compound; functional; remark; σ over sites of the H insertion energy per atom, from H₂ gas into the vacancy, empty charge state 0, filled charge state +1, E_F = CBM [eV]; σ over sites of the H insertion energy per atom, from H₂ gas into the vacancy, empty charge state +2, filled charge state +1, E_F = CBM [eV]
O-vacancy-bound H (one per vacancy) in a-In₂O₃ with 150 atoms per cell; HSE06 hybrid DFT; "a learned potential made the glass; not checked against measurements"; 0.58; 0.27
an O vacancy holding one H in amorphous In-Nb oxide (In:Nb = 5:1); HSE06 (relaxed in HSE06); "a learned potential made the glass; not checked against measurements"; 0.38; 0.25